DFT results

formula & space group & case & theory & remark & result \\
\hline
diamond cubic Si & Fd-3m, no. 227 & substitutional B (B$_\text{Si}$), charge -1, Td symmetry, atom: the defect's B, with 4 Si as neighbours & DFT-r2SCAN & - & on-site force constant (stiffest axis, with all other atoms held) 12.9 eV/Å²; on-site force constant (middle axis, with all other atoms held) 12.9 eV/Å²; on-site force constant (softest axis, with all other atoms held) 12.6 eV/Å² \\
amorphous InGaZnO4 (cooled at 3 K/ps) & - & Ga atom (with a share of the trapped electrons; neighbours O at 1.87, 1.93 and 1.98 Å; nearest metal Zn at 2.39 Å; 4.47 Å from the defect) at interstitial H (charge -1; as a hydroxyl; nearest metals Ga at 2.4 Å, Zn at 2.5 Å, Zn at 2.6 Å, In at 2.7 Å and In at 2.8 Å) & DFT-r2SCAN & not checked against measurements; a learned potential made the glass; metals trap two of the electrons, and in HSE06 such forms are almost never as stable as charge +1; includes a lasting rearrangement of the glass; without the cell's charged background, about 0.2 eV higher per unit of positive charge; with the core hole its sign may differ & initial-state Ga 1s binding-energy shift (relative to its element's mean in the defect-free film) 0.30 eV; initial-state Ga 1s binding-energy shift (relative to the same atom without the defect) -0.02 eV \\
loss of one H atom from adsorbed CH$_3$NHCH to the Ru(0001) surface, leaving CH$_3$NHC* and H* & - & - & rev-vdW-DF2 & this method missed its lab check & activation barrier from the adsorbed reactant 0.11 eV \\
SiHCl3 adsorbed on TiN(111), with a full layer of O in the places of the next N, and H on one O in three & - & coverage 1.08 per nm², intact & r²SCAN+rVV10 & an idealized termination & net Bader charge on the adsorbate 0.02 e; work function change on adsorption -0.20 eV \\